Simulation summary

Within PBEsol, Pd5Ag (P4/mmm) is found to have a near-Fermi-level density of states (DOS, window half-width ≈ 0.2 eV) of 1.639 states/eV per atom, an intraband plasma frequency ωp (isotropic average) of 5.573 eV, a bare in-plane plasma frequency ωp,ab of 5.906 eV, an intraband plasma frequency ωp (E ∥ c) of 4.837 eV, an orientationally averaged ρλ figure of merit of 7.319 10⁻¹⁶ Ω m² and a bulk resistivity × MFP, basal plane of 6.098 10⁻¹⁶ Ω m².